Computed values

r²SCAN run on baddeleyite-type hafnium dioxide, nearest-neighbor V_O–Ca_Hf pair, O site in a shell of 3 Hf, mean radius 2.08 Å, charge states +2 and +1 with net moments of 0 μB and 1 μB respectively, the +1 state being metastable (remark: one charge is never the lowest (negative U); such values missed their lab check) finished: Franck–Condon relaxation energy in charge state +1 after a vertical transition from charge state +2 = 3.69 eV
HSE run on monoclinic ZrO2 [P21/c], N on O's site next to Y on Zr's site, charge -1, spin 1/2, on the O site with 4 Zr at a mean 2.21 Å, about C1 symmetry, nucleus: O with 3 Zr at 2.05 to 2.17 Å, 2.85 Å from the atom with the most spin (remark: this charge is never the stable one) finished: a_iso(¹⁷O) = -6.89 MHz, anisotropic part b of the ¹⁷O hyperfine interaction (A∥ = a_iso + 2b) = -4.86 MHz, oxygen-17 quadrupole coupling constant (QCC) = -0.63 MHz, quadrupole asymmetry parameter = 0.41, atomic spin population (Voronoi partitioning) = 0.028 electrons, PAW-sphere s spin population of the atom = 0.001 electrons
DD-RSH-CAM run on BiSbTe3 [P2/m], Gd on Bi's site, an ordered alloy finished: nearest-neighbour Gd–Te distance, charge state 0 = 3.09 Å, off-centre displacement of the Gd atom at charge 0 = 0.14 Å
HSE06 (relaxed in HSE06) run on oxygen vacancy in 1:4:1 amorphous In-Ga-Zn oxide (In:Ga:Zn cation ratio), site-averaged value (remark: a learned potential made the glass; not checked against measurements; the RPA puts such levels lower in energy; some of its traps are shallow in r2SCAN, and may ionise in a larger cell) finished: CTL (+2/0) depth from the CBM, including any downhill hop at each charge = 0.15 eV
optB88-vdW//rev-vdW-DF2 run on the reaction SiFCH3* → CH3* + SiF* on Mo/Si-terminated tetragonal MoSi2(110) (remark: the same calculation in rev-vdW-DF2 missed its lab check) finished: forward activation barrier from the adsorbed reactant = 0.74 eV
r2SCAN+rVV10 run on unpassivated clean InP(110) surface, reaction CBr4(g) → CBr3* + Br* (dissociative adsorption; CBr3 goes to the P atom and Br to the In atom) at two top atoms that face each other across a trough (bare In and bare P), 1.47 nm² surface cell finished: change in activation energy on including ZPE, with the adsorbed state as the initial state = -0.04 eV, ZPE correction to the apparent activation barrier, measured from the separated reactants = -0.03 eV, zero-point vibrational energy (ZPVE) correction to the adsorption energy of the reactant before it reacts = 0.01 eV
PBE0-D3(BJ)/SMD//B3LYP-D4 run on aqueous-phase Si–N bond scission by HF + H3O⁺ in the SiCN model cluster SiF3-N(CH3)2, associative mechanism, 3 additional explicit waters, preformed etchant complex at 1 mol/L (remark: this method missed its lab check) finished: relative Gibbs energy of the pre-reactive complex (25 °C, separated reactants as zero) = 25.8 kJ mol⁻¹, relative Gibbs free energy of TS1 (Si-F bond forming and 2 H transfers, 25 °C, separated reactants set to zero) = 39.4 kJ mol⁻¹, ΔG of the first intermediate (adduct) vs. separated reactants at 25 °C = -60.0 kJ mol⁻¹, ΔG‡(TS2) with respect to the separated reactants for Si–O bond formation at 25 °C = -36.4 kJ mol⁻¹, Gibbs energy ΔG of the 2nd intermediate (addition complex) relative to the infinitely separated reactants at 25 °C = -56.8 kJ mol⁻¹, TS3 free energy vs. free reactants (H transfer with Si-N bond rupture, 25 °C) = 13.2 kJ mol⁻¹
HISS run on tetragonal strontium titanium oxide [No. 140], Au_Ti, spin state with total moment 0 μB for defect charge -1 and 1 μB for defect charge -2 (remark: one charge is never the lowest (negative U); depends on the cell's size; may include a distortion of the host itself; such values missed their lab check) finished: vertical photoionization energy for electron emission from charge state -2 = 2.50 eV, photon energy of vertical emission on hole capture at charge -2, if radiative = 1.55 eV
r2SCAN-D4//ωB97X-D3(BJ) run on vapor-phase conversion of RhCl3 into RhHCl3F via HF oxidative addition (remark: the same calculation in ωB97M-V missed its lab check on activation energies; a ground state's spin is unsure; part of the path wasn't followed, so the barrier may be higher) finished: activation enthalpy ΔH‡ at 298 K for the triplet pathway from isolated reactants = 85.1 kJ mol⁻¹
RPBE//rev-vdW-DF2 run on the reaction Rh(hfac)(CO)2* → Rh(hfac)(CO)* + CO* on Rh(211) precovered with 5.6 NH per nm², 1.78 nm² cell, hfac: hexafluoroacetylacetonate (remark: it binds differently on the clean surface; the top lies below the separated reactants or products) finished: coverage-induced shift of the transition-state energy from its clean-surface value, both relative to the gas phase = 0.45 eV
LAK on r2SCAN geometries run on amorphous In-Ga-O with In:Ga = 1:2, Ga atom (bonded to 4 O; 2.91 Å from the defect) at an O vacancy holding two H (charge +2; as one H on metal and a hydroxyl; the missing O was bonded to 2 In and 1 Ga; nearest metals Ga at 1.9 Å, In at 2.3 Å, In at 2.4 Å, In at 3.4 Å and Ga at 3.5 Å) (remark: such values missed their lab check; a learned potential made the glass; includes a lasting rearrangement of the glass) finished: ⁷¹Ga C_Q = 7.9 MHz
r2SCAN+rVV10 run on F-terminated β-Ga2O3(010) (11.6 F/nm²), ligand transfer F* + B(NMe2)3 → NMe2* + BF(NMe2)2, which hands NMe2 to a top Ga atom (originally bonded to 3 F and 2 O), 1.37 nm² surface cell (remark: the surface is metastable, as it has a lower form) finished: r(N–Ga) for the newly formed bond, product = 2.06 Å
RPBE//rev-vdW-DF2 run on (CH3)3CNH2* on Al-terminated Al3Ta(110) precovered with 17.2 Al*/nm², surface cell area 1.4 nm² (remark: the same calculation in rev-vdW-DF2 missed its lab check on clean surfaces) finished: adsorbate binding energy (negative = attractive) = -0.28 eV, weakening of adsorption relative to the clean surface (positive if weaker) = 0.16 eV
optB88-vdW//rev-vdW-DF2 run on Ni(CH2CHCH2)2* → Ni(CH2CHCH2)* + CH2CHCH2* on the (110) face of NiAl, Al/Ni-terminated, with 2.1 CH3CH(CH2)CH3 nm⁻² preadsorbed, surface cell area 0.94 nm² (remark: the same calculation in rev-vdW-DF2 missed its lab check on clean surfaces' barriers) finished: forward activation barrier from the adsorbed reactant = 0.05 eV, Ea,app (from the gas-phase reactant) = -0.81 eV, coverage-induced shift of the transition-state energy from its clean-surface value, both relative to the gas phase = 0.14 eV
binary-encounter-Bethe (BEB) theory on G0W0 levels//ωB97X-D3(BJ) run on gaseous HfCl3(dmp), name: trichloro(3-dimethylaminopropyl)hafnium (remark: not checked against measurements) finished: σ_ion (total, electron impact, 10 eV) = 0.0794 Å², σ_ion (total, electron impact, 12 eV) = 0.799 Å², σ_ion (total, electron impact, 15 eV) = 4.63 Å², σ_ion (total, electron impact, 20 eV) = 11.9 Å², σ_ion (total, electron impact, 30 eV) = 22.0 Å², σ_ion (total, electron impact, 50 eV) = 29.8 Å²
PBE0-D3(BJ) on r2SCAN+rVV10 geometries run on amorphous GeS2, reaction S-S + H2 → S-H + H-S of one molecule with one S-S bond, mean over 2 typical bonds (remark: barely checked against measurements; a learned potential made the glass; probably about 0.2 eV too low, to judge by coupled cluster on molecules; many such bonds gave no path) finished: barrier height from the molecule's lowest-energy configuration adjacent to the bond = 2.16 eV
r2SCAN+rVV10 run on OH-terminated α-quartz SiO2(0001) (geminal silanols, 9.7 OH/nm²), etch step (*O)SiF3 + SF4(g) → *OSF3 + SiF4(g) (SF4 breaking the last Si-O back bond; once the site has reacted with 1 HF), 1.44 nm² surface cell finished: outward surface dipole change per cell from before to after the step, with any gas-phase product removed = 0.23 e Å
PBE0-D3(BJ)//ωB97X-D3(BJ) run on an intermediate of the gas-phase ligand exchange NbH3Cp2 + AlCl3 → NbH3CpCl + AlCpCl2, singlet, with both the old and the new bonds (remark: not checked against measurements) finished: enthalpy at 298 K with respect to the infinitely separated reactants = 23.4 kJ mol⁻¹
optB88-vdW//rev-vdW-DF2 run on reaction SiCl3F* → SiCl3* + F* on Si-terminated ZrSi2(021) (axes c < a < b) (remark: not checked against measurements) finished: reaction energy relative to isolated adsorbed species, without coadsorbate interactions = -0.97 eV
rev-vdW-DF2 run on bare wurtzite ZnO(10-10), ordered monolayer of the amine C10H6F17N (R-NH2 → RNH2*, R = 1H,1H,2H,2H-perfluorodecyl), 2.39 molecules per nm², 2 per cell (remark: this kind of calculation missed its lab check; such tilts were far too large) finished: mean tilt angle θ of the tails relative to the surface normal = 53 deg
r2SCAN+rVV10 run on monolayer HfS2 on a polar monolayer of CuInP2Se6, √3×√3 on 1×1 cells, rotated by 30°, the polar layer strained to fit, the polar layer's dipole away from HfS2, which lies on its side without the Cu (remark: not checked against measurements) finished: E_VBM referred to the vacuum level above, at Γ after zone folding into the supercell BZ = -5.859 eV, fraction of the VBM state localized on layer 1 from the bottom = 100 %, fraction of the VBM state localized on layer 2 from the bottom = 0.00 %, CBM relative to the vacuum level above, at M of the folded supercell Brillouin zone = -5.124 eV, layer-projected weight of the conduction band minimum (CBM) on layer 1 from the bottom = 2 %, layer-projected weight of the conduction band minimum (CBM) on layer 2 from the bottom = 98 %
RPBE//rev-vdW-DF2 run on reaction HfCp2Cl2(g) + 0.541 Si3H8(g) → HfSi(s) + 1.607 CpH(g) + 0.623 SiCl2(g) + 0.9836 C2H4(g) + 0.7541 HCl(g) (remark: this method missed its lab check, putting depositions too far uphill) finished: electronic energy of reaction = 2.63 eV, Gibbs reaction energy at 200 °C, all gases at 1 bar each = 0.98 eV, Gibbs reaction energy at 300 °C, all gases at 1 bar each = 0.62 eV, Gibbs reaction energy at 400 °C, all gases at 1 bar each = 0.28 eV
r2SCAN ΔSCF run on amorphous In-Ga-Zn oxide (In:Ga:Zn = 4:1:1), O atom (of a hydroxyl; neighbours Ga at 1.93 Å (which has 5 O), In at 2.25 Å (6 O); H at 0.971 Å; 0.97 Å from the defect) at interstitial H (charge +1; as a hydroxyl; nearest metals Ga at 2.3 Å, Ga at 2.6 Å, In at 2.7 Å, Zn at 3.2 Å and In at 3.2 Å) (remark: a learned potential made the glass; without the cell's charged background, about 0.2 eV higher per unit of positive charge) finished: O 1s BE shift vs. mean O BE of the defect-free film = 1.49 eV
r2SCAN on HSE06 geometries run on wurtzite aluminium nitride [No. 186], Mn_Al, charge -1, spin 5/2, about C3v symmetry, nucleus: Mn with 4 N at 2.06 to 2.08 Å, part of the defect and with the most spin finished: atomic spin population (Voronoi partitioning) = 4.440 electrons